Simulation summary

Cu_Co at the Σ3 (112)[1-10] STGB in fluorite-type CoSi2, solute coverage 0.96 atoms/nm² | RPBE (remark: not checked against measurements) | segregation energy from the same sort of site in bulk CoSi2 (negative if bound) at the most stable site: -0.22 eV